B2GP-PLYP-D3(BJ)//ωB97X-D3(BJ) gives the gas-phase dissociative ionization e⁻ + RhCp(CO)(N2) → RhCp(CO) + N2⁺ + 2 e⁻ (remark: not checked against measurements; a ground state's spin is unsure) a minimum energy thermochemically required for the reaction at 0 K of 16.78 eV. DFT (PBEsol) predicts that the fcc Cu(001) / bcc W(001) junction (listed from the bottom up, matched at 8:5 surface cells, strained by up to 0.5%, each crystal's close-packed rows turned from the last one's by 18°) (remark: the same calculation in r2SCAN missed its lab check; an idealized interface) has a W_ad (W on Cu) of 3.82 J/m². r2SCAN+rVV10 predicts that an adatom of Se on the Se face on free-standing monolayer MoSSe (Janus 2H) (remark: such values missed their lab check) has a (0/-) charge transition level above the VBM of 1.97 eV, a (0/-) charge transition level below the CBM of -0.30 eV and a Fermi-level position of the 0/-1 charge-state transition, with the vacuum level as zero of -3.91 eV. CCSD(T)//ωB97X-D3(BJ) predicts that the gas-phase dissociative electron attachment e⁻ + AlH(OiPr) → AlH + OiPr⁻ (remark: not checked against measurements) has a minimum energy thermochemically required for the reaction at 0 K of 1.70 eV. HSE06-D3(BJ)//r2SCAN+rVV10 gives the reaction N-H* + SiH3(NSi2H6) → N-SiH3* + disilazane (first ligand exchange) on β-phase Si₃N₄(0001) with surface group densities of 6.0 nm⁻² (NH₂) and 6.0 nm⁻² (NH) (1.50 nm² surface cell) (remark: r2SCAN+rVV10 missed its lab check on barriers; a higher saddle may lie on the way; a lower path may exist) an E_a (relative to the adsorbed state) of 0.90 eV, a relative energy of the transition state (zero = separated reactants) of 0.29 eV, a barrier for the back reaction of the adsorbed products of 1.02 eV and an overall barrier height, largest energy difference between any state and a later, higher one, counting desorption of 0.90 eV. ωB97M-V//ωB97X-D3(BJ) gives the gas-phase dissociation SiCl(OMe)⁺ → SiCl + OCH3⁺ (rearranged) (remark: not checked against measurements) a 0 K dissociation energy of 2.84 eV. LAK predicts that La₃Cu₄P₄O₂ (space group No. 139) (structure optimized with r2SCAN) has a ballistic-limit conductance per cross-sectional area, current crossing the (001) plane of 0.0589 ×10¹⁵ S/m², a ballistic-limit conductance per cross-sectional area, current crossing the (100) plane of 0.280 ×10¹⁵ S/m², a ballistic-limit conductance per cross-sectional area, current crossing the (110) plane of 0.243 ×10¹⁵ S/m², a ballistic-limit conductance per cross-sectional area, current crossing the (101) plane of 0.278 ×10¹⁵ S/m² and a ballistic-limit conductance per cross-sectional area, current crossing the (111) plane of 0.243 ×10¹⁵ S/m². r2SCAN + transition-state theory predicts that an O vacancy in amorphous In-Zn oxide (In:Zn = 1:2) (156-atom sample no. 3) (remark: a learned potential made the glass; not checked against measurements) has a log₁₀ D_q (cm² s⁻¹), q = +2, at 100 °C of -19.4, a log₁₀ D_q (cm² s⁻¹), q = +2, at 200 °C of -15.7, a log₁₀ D_q (cm² s⁻¹), q = +2, at 300 °C of -13.2 and a log₁₀ D_q (cm² s⁻¹), q = +2, at 400 °C of -11.5. r2SCAN meta-GGA gives an O atom (bonded to 3 Ga; 2.53 Å from the defect) at an O vacancy holding one H (charge +1; as H on metal; the missing O was bonded to 1 In, 1 Ga and 1 Zn; nearest metals Zn at 1.9 Å, Ga at 2.0 Å, In at 2.2 Å, Ga at 2.6 Å and Ga at 2.9 Å) in InGaZnO₄ in the amorphous phase (remark: not checked against measurements; a learned potential made the glass; without the cell's charged background, about 0.2 eV higher per unit of positive charge; with the core hole its sign may differ) an initial-state O 1s core-level shift (CLS) from the mean O binding energy in the defect-free film of 0.25 eV and an initial-state chemical shift of the O 1s XPS binding energy from the same atom's defect-free value of 0.20 eV. LAK + Landauer transport gives the Σ97 (940)[001] symmetric tilt grain boundary in fcc Cu (remark: the same calculation in r2SCAN missed its lab check) a specific resistance of 0.153 fΩ m², an average electron reflection coefficient of 15.0 % and a Landauer conductance per unit area of 0.9792 ×10¹⁵ S/m². r2SCAN+rVV10 predicts that wurtzite Zn0.67Mg0.33O with La on 8.33% of the cation sites and compensating vacancies on 4.17% of the cation sites (stress-free, one quasi-random Zn26Mg16La4O48 cell) has an average Bader charge per Zn atom of 1.27 e, an average Bader charge per Mg atom of 1.73 e, an average Bader charge per La atom of 2.07 e and an average Bader charge per O atom of -1.44 e. RPBE predicts that V_O near the a-SiO₂/a-InGaZnO₄ interface, model 2 (5.4 Å into the amorphous SiO2 from interface 1, total charge 0, reaction: Si-Si + HF → Si-F + H-Si) (remark: one path at one site in one model; not checked against measurements) has an activation energy of the forward reaction of 1.87 eV, an activation energy of the reverse reaction of 2.27 eV and a ΔE = E_final − E_initial of -0.40 eV. HSE06 at r2SCAN's lattice gives an Oᵢ-Mg(Si) pair in 4H-silicon carbide (4H polytype, charge -2, C1 symmetry, local vibrational mode: the 2nd highest of 2 found about its light atoms, mostly of atoms other than the defect's O) a harmonic frequency of 1104 cm⁻¹. PBEsol (partly with r2SCAN force constants) + T-matrix and Boltzmann transport predicts that the Co(Al) defect in zinc-blende aluminum phosphide (space group No. 216) (defect charge -1, spin moment 3 μ_B, concentration 1·10²⁰ cm⁻³, RTA solution at T = 300 K, neglecting scattering by free electrons and holes) (remark: the same calculation in r2SCAN missed its lab check on dopants that give free carriers; the defect's scattering is probably a little low; leaves out scattering by the defect's spin or reorientation) has a frequency at which the cumulative κ_L reaches 50% of its total of 2.3 THz and a Λ_ph at 50% cumulative κ_ph of 290 nm. HSE06 hybrid DFT gives Sr-substituted wurtzite Zn₀.₆₇Mg₀.₃₃O (8.33% cation-site substitution) (zero stress, one Zn₂₈Mg₁₆Sr₄O₄₈ special quasirandom structure (SQS)) (remark: the same calculation in r2SCAN+rVV10 missed its lab check) an in-plane optical dielectric constant (perpendicular to c) of 3.32 and an ε_∞ parallel to c of 3.37. r2SCAN+rVV10//rev-vdW-DF2 gives layer of C adatoms on the (211) surface of Rh (surface cell area 1.07 nm²) (remark: a forced packing, past saturation; the slab's lower magnetic state isn't used) an average formation energy per adsorbed species at 16.9 per square nanometre, relative to CH₄ and H₂ in the gas phase of 3.17 eV.